DFT results

- GaIn<sub>3</sub>Se<sub>4</sub> (P3m1), -2% biaxial strain in the (10-10) plane: PBE+D3(BJ) volume 27.2 Å³ per atom